Calculations on the point defect In_Ge in Hf2Ge (I4/mcm) (1 in every 8 substituted) with HISS yield a density of states within about 0.4 eV of the Fermi energy of 0.312 states/eV per atom.
Calculations on SCOC (I4/mmm) with r2SCAN+D3(BJ) yield a density of states within about 0.4 eV of the Fermi energy of 0.124 states/eV per atom.
Calculations on the neutral point defect Hf_Sc in Sc2HfZn6 (P6/mmm) (27-atom supercell) with r2SCAN yield a density of states within about 0.4 eV of the Fermi energy of 0.608 states/eV per atom.
Calculations on the point defect Nb_Hf (8-fold site) in Hf5Ge3 (P6_3/mcm) (1 in every 20 substituted) with HSE06 yield a density of states within about 0.4 eV of the Fermi energy of 0.377 states/eV per atom.
Calculations on the point defect C_N in Y2NO (R-3m) (1 in every 7 substituted) with r2SCAN+D3(BJ)-ATM yield a density of states within about 0.4 eV of the Fermi energy of 0.236 states/eV per atom.
Calculations on Ge substituting for Ta in 1T-TaS2 (P-3m1) (1 in 9) with r2SCAN+D3(BJ) yield a density of states within about 0.4 eV of the Fermi energy of 0.381 states/eV per atom.
Calculations on the point defect Ni_Co (site 2 of 2) in RuCo3Si8 (Fmmm) (1 in every 6 substituted) with TM yield a density of states within about 0.4 eV of the Fermi energy of 0.393 states/eV per atom.
With r2SCAN, we obtain for a neutral Hf vacancy (site 1 of 4) in Hf7ZrN8 (P-1) (32-atom cell) a density of states within about 0.4 eV of the Fermi energy of 0.248 states/eV per atom.
Calculations on RbEuS2 (R-3m) with PBEsol yield a density of states within about 0.4 eV of the Fermi energy of 1.301 states/eV per atom, a near-EF spin polarization of 97.97 % and a highest spin moment of any atom of 6.209 Bohr magnetons.
With r2SCAN-L, we obtain for IrNiAg5 (Cm) a density of states within about 0.4 eV of the Fermi energy of 0.788 states/eV per atom.
Calculations on WPt9Cu2 (P4/mmm) with BEEF-vdW yield a density of states within about 0.4 eV of the Fermi energy of 0.914 states/eV per atom.
Calculations on Pd substituting for Ag in Ba3SrAg (Pm-3m) (14.3% Pd) with r2SCAN yield a density of states within about 0.4 eV of the Fermi energy of 1.170 states/eV per atom.
With rSCAN, we obtain for the neutral point defect Ta_Fe in Ta3Fe (Pm-3n) (32-atom supercell) a density of states within about 0.4 eV of the Fermi energy of 0.744 states/eV per atom.
With HSE06, we obtain for TiCoSi (P4/nmm) a density of states within about 0.4 eV of the Fermi energy of 0.476 states/eV per atom.
With r2SCAN, we obtain for the point defect I_Br in Cs2OsCl5Br (I4mm) (1 in every 4 substituted) (remark: doubtful: the cells may differ in a second way, such as a distortion that only some of them made, so their differences needn't come from the stated change) a density of states within about 0.4 eV of the Fermi energy of 0.317 states/eV per atom and a near-EF spin polarization of -97.74 %.
Calculations on Ca2RuAlO6 (Fm-3m) with LDA (VWN) (remark: not the ground state) yield a density of states within about 0.4 eV of the Fermi energy of 0.471 states/eV per atom, a near-EF spin polarization of -0.87 % and a highest spin moment of any atom of 0.533 Bohr magnetons.